Computed values

stishovite (SiO2) (P42/mnm)
functional: PBEsol
remark: doubtful
total energy with respect to the P1 structure: 24.96 meV atom⁻¹